Formula, Symmetry, System, Method, Remark, Formation enthalpy [eV atom⁻¹]
Ir4CuAuZn6, C2/m, -, r2SCAN+D3(BJ), -, -0.2
MgYCu, P-62m, -, DFT-LDA, doubtful: it includes the strain energy of another functional's geometry, -0.2
MoWOsTe4, P-1, -, r2SCAN+rVV10, doubtful: it includes the strain energy of another functional's geometry, -0.2
PdAu4Ag4, I4/mmm, -, PET-MAD-S 1.6 (machine-learned potential), -, -0.1
Bi2Sb4Se4Te5, Cm, "sheet, 1L nanosheet", PET-OMAD-S+D3(BJ) (machine-learned potential), -, -0.1
Ba2Pb2Hf3ZrO12, P-4m2, -, SCAN, doubtful: it includes the strain energy of another functional's geometry, -3.3
Ba2Sr2HfSnS8, Pm, -, WC, doubtful: it includes the strain energy of another functional's geometry, -1.8
Sr2YCu3O6, P4/mmm, -, MACE-MPA-0 (machine-learned potential), -, -2.0
Ba2IrNiZn6, R-3m, -, DFT-LDA, doubtful: it includes the strain energy of another functional's geometry, -0.2
Sc3Pd2Zn, P4/mmm, -, PET-MAD-S 1.6 (machine-learned potential), -, -0.8
Sn4Ge4Se5Te3, Pm, "sheet, 1L nanosheet", rev-vdW-DF2, -, -0.2
Y2RhZn6, P-3m1, -, SevenNet-0 (machine-learned potential), -, -0.5